With PBE+D3(BJ), we obtain for Ga$_{2}$AlInO$_{6}$ in R3, no. 146 (remark: doubtful: it includes the strain energy of another functional's geometry) an enthalpy of mixing ΔH$_{mix}$ from the R3 end members InGa$_{3}$O$_{6}$ and InAl$_{3}$O$_{6}$ of 4.586 meV per atom.